1. Ta2NiF12 (P-1), 2D form, 2-layer slab: DFT-HSE06 IP 10.32 eV
2. CuMoO4 (copper molybdate) (Cmcm), (110) face, t_film = 4.8 Å: DFT-HSE06 (remark: doubtful) calculated energy gap 3.45 eV